| compound | symmetry | theory | remark | result |
|---|---|---|---|---|
| ordered Cs<sub>0.5</sub>Na<sub>0.5</sub>GeH<sub>3</sub> | Pm, monoclinic | LDA | doubtful | hole effective mass (harmonic mean over directions) 1.648 m_e |
| ordered Mg<sub>0.8</sub>Zn<sub>0.2</sub>O | I4/m, tetragonal | WC | doubtful | hole effective mass (harmonic mean over directions) 2.496 m_e |
| KNaCdO<sub>2</sub> | C2/m, monoclinic | PBEsol | doubtful | hole effective mass (harmonic mean over directions) 0.971 m_e |
| BeLi<sub>2</sub>Cl<sub>4</sub> | I-42m, tetragonal | TM | doubtful | hole effective mass (harmonic mean over directions) 2.909 m_e |
| Pb2SnSSe2 | I4mm | r²SCAN | - | hole effective mass (harmonic mean over directions) 0.299 m_e |
| In2Al3GaP6 | P1 | PBEsol | - | hole effective mass (harmonic mean over directions) 0.268 m_e; Hill shear modulus 41.72 GPa; polycrystalline Young's modulus (Hill) 106.5 GPa; highest Γ-point phonon frequency of the simulation cell 439.8 1/cm; enthalpy of mixing ΔH<sub>mix</sub> from the Cc end members InAl<sub>2</sub>P<sub>3</sub> and InGa<sub>2</sub>P<sub>3</sub> 0.816 meV atom⁻¹; Hill-averaged Poisson ratio 0.277 |
| Pb<sub>3</sub>MgSnS<sub>5</sub> | R3m, rhombohedral | SCAN | - | hole effective mass (harmonic mean over directions) 0.184 m_e |
| Ca2MnO3 | P-3m1 | r²SCAN | doubtful | hole effective mass (harmonic mean over directions) 1.552 m_e |
| LaY<sub>2</sub>Tl<sub>3</sub>Se<sub>6</sub> | C2/m, monoclinic | PBEsol | - | hole effective mass (harmonic mean over directions) 0.259 m_e; Hill shear modulus 23.85 GPa; polycrystalline Young's modulus (Hill) 60.41 GPa; highest Γ-point phonon frequency of the simulation cell 182.9 1/cm; enthalpy of mixing ΔH<sub>mix</sub> from the R-3m end members LaTlSe<sub>2</sub> and YTlSe<sub>2</sub> 3.927 meV atom⁻¹; Hill-averaged Poisson ratio 0.266 |
| BaAgBiSeS2 | Pm | SCAN+rVV10 | doubtful | hole effective mass (harmonic mean over directions) 1.805 m_e |
| Na<sub>4</sub>H<sub>4</sub>TeS<sub>3</sub> | Cm, monoclinic | r2SCAN+D3(BJ) | - | hole effective mass (harmonic mean over directions) 0.972 m_e |
| CaTl<sub>2</sub>O<sub>2</sub> | R-3m, rhombohedral | LDA | - | hole effective mass (harmonic mean over directions) 0.619 m_e |